| Formula | Space group | Functional | Remark | ΔE_f [eV per atom] |
|---|---|---|---|---|
| Ca2PdRh | Fm-3m | r²SCAN | - | -0.47 |
| Sr2CaAu | Amm2 | PET-OMat-S (machine-learned potential) | - | -0.38 |
| ordered PbSe0.25S0.5Te0.25 | C2/m | HSE06 | - | -0.53 |
| Pt2CuAl | P4mm | r²SCAN+SOC | doubtful: it includes the strain energy of another functional's geometry | -0.48 |
| ordered Cs1.5Rb0.5AgBi | Pm | r²SCAN | - | -0.43 |
| Sr4AsSbBr2 | P2/m | vdW-DF3-opt1 | - | -1.69 |
| Bi3SbS4O4 | Amm2 | SOGGA | - | -0.86 |
| Ni2CuAl3 | P-3m1 | HSE06 | - | -0.57 |
| NbPt3 | Pm-3m | N12 | - | -0.51 |
| Rb2NaAuO | P4/mmm | MACE-MPA-0 (machine-learned potential) | - | -0.79 |
| In3AlPN3 | P3m1 | r²SCAN | - | -0.29 |
| ScPt2Pb | Fm-3m | r²SCAN+rVV10 | - | -0.74 |
| ordered Zr0.5Ti1.5Ge | I4mm | r²SCAN+SOC | doubtful: it includes the strain energy of another functional's geometry | -0.71 |
| KLiO | P4/nmm | r²SCAN | - | -1.56 |
| Hf4CN3 | Pm-3m | r²SCAN | - | -1.74 |
| ordered VTe0.5Se1.5 | P-3m1 | HSE06+D3(BJ) | - | -0.76 |
| Ag2HgGeS2TeSe | P1 | LDA | doubtful: it includes the strain energy of another functional's geometry | -0.16 |
| Rb6OTe2 | P-3m1 | r²SCAN+D3(BJ)-ATM | - | -1.23 |
| ScCu2NiB | P4/mmm | HSE06 | - | -0.16 |
| Bi2CrInO6 | R3 | r²SCAN+rVV10 | - | -1.74 |
| AlSn3C3N | Pm | LDA | - | 0.31 |
| TiNi2Si2 | I4/mmm | HSE06 | - | -0.66 |
| ordered Hg0.8Cd0.2S | I-4m2 | PET-OMAD-S (machine-learned potential) | - | -0.28 |
| ordered Cd0.5Hg0.5S0.25Se0.75 | Pm | HSE06 | - | -0.51 |
| PdCu2Al | F-43m | BEEF-vdW | - | -0.37 |
| InGa2NAs2 | Imm2 | mBEEF | doubtful: it includes the strain energy of another functional's geometry | -0.15 |
| PbRu2O6 | P-31m | SevenNet-l3i5 (machine-learned potential) | - | -0.98 |
| RuNiAl2 | Fm-3m | LDA | doubtful: it includes the strain energy of another functional's geometry | -0.68 |
| Sc3In3YN7 | R3m | HSE06 | doubtful: it includes the strain energy of another functional's geometry | -1.01 |
| NbMoN2 | Pmc21 | PBEsol | - | -0.93 |
| InScSeTe2 | R-3m | LDA | doubtful: it includes the strain energy of another functional's geometry | -0.77 |
| Ba2LuPdO6 | Fm-3m | MACE-MPA-0 (machine-learned potential) | - | -2.34 |